Computed values

bare monoclinic-phase HfO₂ (001) substrate, Hf atom (bonded to 3 N and 5 C, and to 2 O of the surface) of intact adsorbed HfCp(NMe2)3, adsorption density 0.95 nm⁻²
functional: r2SCAN on r2SCAN+rVV10 geometries
remark: the surface is metastable, as it has a lower form; partly dissociated, with a bond stretched by over 18%; a bond of the surface opens
Bader charge of Hf (ground state): 2.41 e
Bader charge of Hf (with the core hole, counting its charge): 2.36 e
adsorbate's gain of Bader electrons with the core hole (which overstates the charge transfer): 0.28